| Formula | Case | Method | Remark | Result |
|---|---|---|---|---|
| Sc,W-codoped polar orthorhombic Hf₀.₅Zr₀.₅O₂ (Pca2₁) with 12.5% Sc and 6.25% W on the cation sites | zero external stress, one special quasi-random Hf₁₃Zr₁₃Sc₄W₂O₆₄ cell, domain-wall-free switching with interchange of the spacer and polar layers | GGA-PBEsol | not checked against measurements; another path to the same state is lower | ferroelectric switching barrier 61.0 meV per formula unit |
| beryllium- and silicon-codoped wurtzite AlN, with 16.7% and 16.7% of cation sites occupied, respectively | zero stress, one Al₃₂Be₈Si₈N₄₈ SQS supercell, coherent switching path through the planar layered-hexagonal structure | r²SCAN+rVV10 | not checked against measurements | ferroelectric switching barrier 307.4 meV per formula unit; end-point energy difference of the switching path (final minus initial) at fixed dopant arrangement 0.5 meV per formula unit; spontaneous polarization Ps (half the switched charge along c) 142.2 μC cm⁻² |
| polar orthorhombic (Pca21) ZrO2 with Si on 3.12% of the cation sites and Sn on 3.12% of the cation sites | stress-free, one quasi-random Zr30SiSnO64 cell, uniform polarization reversal through the tetragonal structure | r²SCAN | not checked against measurements | ferroelectric switching barrier 7.2 meV per formula unit; end-point energy difference of the switching path (final minus initial) at fixed dopant arrangement 3.5 meV per formula unit; spontaneous polarization Ps (half the switched charge along c) 38.8 μC cm⁻² |
| Pca2₁ ZrO₂ with an uncompensated oxygen-vacancy concentration of 1.56% of the O sublattice | (111) film at -2% biaxial strain, Zr32O63 cell, lowest unconstrained path found for polarization reversal in 32 formula units | LDA | not checked against measurements; a path that begins at a vacancy wasn't tried | ferroelectric switching barrier 25.0 meV per formula unit |
| beryllium- and zirconium-codoped wurtzite GaN, with 16.7% and 16.7% of cation sites occupied, respectively | stress-free, one Ga₃₂Be₈Zr₈N₄₈ SQS, most favourable unconstrained ferroelectric reversal path identified in a cell of 48 f.u. | r²SCAN+rVV10 | not checked against measurements | ferroelectric switching barrier 76.1 meV per formula unit |
| magnesium- and silicon-codoped wurtzite AlN, with 16.7% and 16.7% of cation sites occupied, respectively | (0001) film, εxx = εyy = -2%, single SQS cell (Al₃₂Mg₈Si₈N₄₈), lowest unconstrained switching pathway found, 48 f.u. switched | r²SCAN | not checked against measurements | ferroelectric switching barrier 85.6 meV per formula unit |
| Ca,W-codoped polar orthorhombic HfO₂ (Pca2₁) with 3.12% Ca and 3.12% W on the cation sites | zero external stress, one special quasi-random Hf₃₀CaWO₆₄ cell, domain-wall-free switching with interchange of the spacer and polar layers | LDA | not checked against measurements; the band's highest image may be no saddle; another path to the same state is lower | ferroelectric switching barrier 116.0 meV per formula unit |
| polar orthorhombic (Pca21) ZrO₂ with Ce on 6.25% of the cation sites | (001) film, +3% biaxial strain, Zr₃₀Ce₂O₆₄ SQS cell, homogeneous polarization switching with polar and spacer layers interchanged | r²SCAN+rVV10 | not checked against measurements; the path passes a structure below both polar states | ferroelectric switching barrier 6.6 meV per formula unit |
| zinc-doped Hf₀.₅Zr₀.₅O₂ in the polar Pca2_1 phase, Zn on 3.12% of cation sites with compensating V_O on 1.56% of O sites | -2% biaxially strained (111) film, disorder represented by a single Zr₁₆Hf₁₅ZnO₆₃ SQS, concerted polarization flip via Pbcm as the oxygens pass between cations from one side of their plane to the other | GGA-PBEsol | not checked against measurements | ferroelectric switching barrier 131.3 meV per formula unit; end-point energy difference of the switching path (final minus initial) at fixed dopant arrangement 1.2 meV per formula unit; spontaneous polarization Ps (half the switched charge along c) 64.6 μC cm⁻² |
| La,W-codoped polar orthorhombic Hf₀.₅Zr₀.₅O₂ (Pca2₁) with 12.5% La and 6.25% W on the cation sites | stress-free, one Hf₁₃Zr₁₃La₄W₂O₆₄ SQS, homogeneous ferroelectric reversal along the tetragonal-mediated path | LDA | not checked against measurements | ferroelectric switching barrier 15.5 meV per formula unit; end-point energy difference of the switching path (final minus initial) at fixed dopant arrangement -0.9 meV per formula unit; spontaneous polarization Ps (half the switched charge along c) 47.7 μC cm⁻² |
| gadolinium-doped HfO₂ in the polar Pca2_1 phase, Gd on 12.5% of cation sites with compensating V_O on 3.12% of O sites | (001) film, -2% biaxial strain, Hf₂₈Gd₄O₆₂ SQS cell, homogeneous polarization switching with polar and spacer layers interchanged | r²SCAN | not checked against measurements; includes an atom's hop to another site | ferroelectric switching barrier 58.7 meV per formula unit; end-point energy difference of the switching path (final minus initial) at fixed dopant arrangement 47.6 meV per formula unit; spontaneous polarization Ps (half the switched charge along c) 45.7 μC cm⁻² |
| wurtzite GaN with 2.08% of the anions replaced by As | unstressed, Ga₄₈N₄₇As simulation cell, collective (uniform) polarization switching through a layered hexagonal intermediate structure | HSE06 on r²SCAN+rVV10 geometries | not checked against measurements | ferroelectric switching barrier 491.1 meV per formula unit |
| polar orthorhombic ZrO₂ (Pca2₁) with N on 3.12% of anion sites, charge-compensated by vacancies on 1.56% of O sites | (001) film, -2% biaxial strain, Zr₃₂O₆₁N₂ supercell, uniform polarization reversal via the tetragonal phase | r²SCAN+rVV10 | not checked against measurements | ferroelectric switching barrier 33.9 meV per formula unit; end-point energy difference of the switching path (final minus initial) at fixed dopant arrangement 14.5 meV per formula unit; spontaneous polarization Ps (half the switched charge along c) 55.1 μC cm⁻² |
| magnesium- and germanium-codoped wurtzite GaN, with 25% and 25% of cation sites occupied, respectively | stress-free, one Ga₂₄Mg₁₂Ge₁₂N₄₈ SQS, most favourable unconstrained ferroelectric reversal path identified in a cell of 48 f.u. | r²SCAN | not checked against measurements | ferroelectric switching barrier 101.1 meV per formula unit |
| wurtzite ZnO with Na on 4.17% of the cation sites and Ga on 4.17% of the cation sites | stress-free, one quasi-random Zn44Na2Ga2O48 cell, uniform polarization reversal through the layered hexagonal structure | GGA-PBEsol | not checked against measurements | ferroelectric switching barrier 109.2 meV per formula unit; end-point energy difference of the switching path (final minus initial) at fixed dopant arrangement 1.8 meV per formula unit; spontaneous polarization Ps (half the switched charge along c) 84.8 μC cm⁻² |
| polar orthorhombic (Pca21) HfO2 with La on 6.25% of the cation sites and Ta on 6.25% of the cation sites | (001) film at +2% biaxial strain, one quasi-random Hf28La2Ta2O64 cell, uniform polarization reversal with the polar and spacer layers swapping roles | r²SCAN | not checked against measurements | ferroelectric switching barrier 3.2 meV per formula unit; end-point energy difference of the switching path (final minus initial) at fixed dopant arrangement -4.1 meV per formula unit; spontaneous polarization Ps (half the switched charge along c) 39.9 μC cm⁻² |
| scandium-doped Hf₀.₅Zr₀.₅O₂ in the polar Pca2_1 phase, Sc on 12.5% of cation sites with compensating V_O on 3.12% of O sites | +2% biaxially strained (111) film, disorder represented by a single Hf₁₄Zr₁₄Sc₄O₆₂ SQS, concerted polarization flip via Pbcm as the oxygens pass between cations from one side of their plane to the other | r²SCAN | not checked against measurements; the polar phase is strongly distorted | ferroelectric switching barrier 152.5 meV per formula unit; end-point energy difference of the switching path (final minus initial) at fixed dopant arrangement -5.1 meV per formula unit; spontaneous polarization Ps (half the switched charge along c) 81.1 μC cm⁻² |
| magnesium-doped Hf₀.₇₅Zr₀.₂₅O₂ in the polar Pca2_1 phase, Mg on 6.25% of cation sites with compensating V_O on 3.12% of O sites | zero stress, single Hf₂₃Zr₇Mg₂O₆₂ SQS, homogeneous polarization switching via Pbcm, O ions crossing the cation planes | HSE06 on r²SCAN+rVV10 geometries | not checked against measurements | ferroelectric switching barrier 184.5 meV per formula unit |
| w-GaN:In with In at 16.7% of cation sites | (0001) film, εxx = εyy = +3%, single SQS cell (Ga₄₀In₈N₄₈), lowest unconstrained switching pathway found, 48 f.u. switched | r²SCAN | not checked against measurements | ferroelectric switching barrier 96.0 meV per formula unit |
| polar orthorhombic (Pca21) HfO2 with Lu on 6.25% of the cation sites and compensating vacancies on 1.56% of the O sites | (001) film at 0% biaxial strain, one quasi-random Hf30Lu2O63 cell, uniform polarization reversal with the polar and spacer layers swapping roles | r²SCAN+rVV10 | not checked against measurements | ferroelectric switching barrier 67.5 meV per formula unit; end-point energy difference of the switching path (final minus initial) at fixed dopant arrangement 13.7 meV per formula unit; spontaneous polarization Ps (half the switched charge along c) 50.1 μC cm⁻² |
| calcium-doped Hf₀.₅Zr₀.₅O₂ in the polar Pca2_1 phase, Ca on 6.25% of cation sites with compensating V_O on 3.12% of O sites | (001)-oriented film at 0% epitaxial strain, biaxial, one Hf₁₅Zr₁₅Ca₂O₆₂ special quasirandom structure, uniform switching through the t-phase | HSE06 on r²SCAN+rVV10 geometries | not checked against measurements | ferroelectric switching barrier 41.4 meV per formula unit |
| polar orthorhombic (Pca21) Hf₀.₂₅Zr₀.₇₅O₂ with Si on 6.25% of the cation sites | zero external stress, one special quasi-random Zr₂₃Hf₇Si₂O₆₄ cell, domain-wall-free switching with interchange of the spacer and polar layers | HSE06 on r²SCAN+rVV10 geometries | not checked against measurements; a more distorted form of the stress-free polar phase is lower | ferroelectric switching barrier 13.9 meV per formula unit |
| polar orthorhombic (Pca21) HfO2 with Sr on 6.25% of the cation sites and compensating vacancies on 3.12% of the O sites | (001) film at +2% biaxial strain, one quasi-random Hf30Sr2O62 cell, uniform polarization reversal with oxygen crossing the cation planes, through Pbcm | LDA | not checked against measurements | ferroelectric switching barrier 138.8 meV per formula unit; end-point energy difference of the switching path (final minus initial) at fixed dopant arrangement 0.0 meV per formula unit; spontaneous polarization Ps (half the switched charge along c) 64.3 μC cm⁻² |
| strontium-doped Hf₀.₅Zr₀.₅O₂ in the polar Pca2_1 phase, Sr on 3.12% of cation sites with compensating V_O on 1.56% of O sites | -2% biaxially strained (001) film, disorder represented by a single Zr₁₆Hf₁₅SrO₆₃ SQS, concerted polarization flip via Pbcm as the oxygens pass between cations from one side of their plane to the other | LDA | not checked against measurements | ferroelectric switching barrier 128.0 meV per formula unit; end-point energy difference of the switching path (final minus initial) at fixed dopant arrangement 0.5 meV per formula unit; spontaneous polarization Ps (half the switched charge along c) 64.7 μC cm⁻² |
| polar o-ZrO₂ co-doped with cation-site Y (3.12%) and anion-site H (1.56%) | zero stress, single Zr₃₁YO₆₃H SQS, homogeneous polarization switching via Pbcm, O ions crossing the cation planes | r²SCAN | not checked against measurements | ferroelectric switching barrier 140.1 meV per formula unit; end-point energy difference of the switching path (final minus initial) at fixed dopant arrangement 0.0 meV per formula unit; spontaneous polarization Ps (half the switched charge along c) 67.4 μC cm⁻² |
| wz-ZnO with La and compensating vacancies on 8.33% and 4.17% of the cation lattice sites, respectively | stress-free, one Zn₄₂La₄O₄₈ SQS, most favourable unconstrained ferroelectric reversal path identified in a cell of 48 f.u. | LDA | not checked against measurements | ferroelectric switching barrier 61.1 meV per formula unit |
| lanthanum-doped HfO₂ in the polar Pca2_1 phase, La on 6.25% of cation sites with compensating V_O on 1.56% of O sites | (111)-oriented film at +2% epitaxial strain, biaxial, one Hf₃₀La₂O₆₃ special quasirandom structure, uniform switching through the t-phase | GGA-PBEsol | not checked against measurements; the tetragonal structure is distorted | ferroelectric switching barrier 50.4 meV per formula unit; end-point energy difference of the switching path (final minus initial) at fixed dopant arrangement 33.5 meV per formula unit; spontaneous polarization Ps (half the switched charge along c) 42.8 μC cm⁻² |
| zinc- and hafnium-codoped wurtzite AlN, with 16.7% and 16.7% of cation sites occupied, respectively | Al₃₂Zn₈Hf₈N₄₈ SQS (one configuration), (0001) film strained biaxially by +3%, homogeneous +P to -P or reverse switching through the layered hexagonal structure | r²SCAN | not checked against measurements | ferroelectric switching barrier 156.1 meV per formula unit; end-point energy difference of the switching path (final minus initial) at fixed dopant arrangement -6.8 meV per formula unit; spontaneous polarization Ps (half the switched charge along c) 103.4 μC cm⁻² |
| polar o-HfO₂ co-doped with cation-site Sc (3.12%) and anion-site H (1.56%) | zero stress, single Hf₃₁ScO₆₃H SQS, homogeneous polarization switching via Pbcm, O ions crossing the cation planes | r²SCAN | not checked against measurements | ferroelectric switching barrier 176.0 meV per formula unit; end-point energy difference of the switching path (final minus initial) at fixed dopant arrangement 0.0 meV per formula unit; spontaneous polarization Ps (half the switched charge along c) 68.6 μC cm⁻² |
| polar orthorhombic (Pca21) Hf0.5Zr0.5O2 with Gd on 12.5% of the cation sites and compensating vacancies on 3.12% of the O sites | (111) film at +2% biaxial strain, one quasi-random Hf14Zr14Gd4O62 cell, lowest unconstrained path found for polarization reversal in 32 formula units | GGA-PBEsol | not checked against measurements; the polar phase is strongly distorted | ferroelectric switching barrier 48.1 meV per formula unit |
| Pca2_1 HfO₂:(Al,Gd) with 6.25% Al and 6.25% Gd on the cation sublattice and 3.12% charge-compensating V_O on the O sublattice | zero stress, single Hf₂₈Al₂Gd₂O₆₂ SQS, homogeneous polarization switching via Pbcm, O ions crossing the cation planes | r²SCAN+rVV10 | not checked against measurements; the polar phase is strongly distorted | ferroelectric switching barrier 165.8 meV per formula unit; end-point energy difference of the switching path (final minus initial) at fixed dopant arrangement 25.3 meV per formula unit; spontaneous polarization Ps (half the switched charge along c) 85.2 μC cm⁻² |
| wurtzite AlN with Zn on 8.33% of the cation sites and Hf on 8.33% of the cation sites | (0001) film at +1% biaxial strain, one quasi-random Al40Zn4Hf4N48 cell, uniform polarization reversal through the layered hexagonal structure | LDA | not checked against measurements | ferroelectric switching barrier 262.5 meV per formula unit; end-point energy difference of the switching path (final minus initial) at fixed dopant arrangement 0.0 meV per formula unit; spontaneous polarization Ps (half the switched charge along c) 120.8 μC cm⁻² |